## amorphous indium zinc oxide with an atomic In:Zn ratio of 1:2, Zn atom (bonded to 4 O; to 5 O without the defect; 2.23 Å from the defect) at interstitial H (charge +1; as a hydroxyl; nearest metals Zn at 2.2 Å, In at 2.5 Å, In at 2.7 Å, Zn at 2.8 Å and Zn at 2.9 Å)
HSE06 on r²SCAN geometries results
remark: such values missed their lab check; a learned potential made the glass
⁶⁷Zn quadrupole coupling C_Q (eQV_zz/h): -26.0 MHz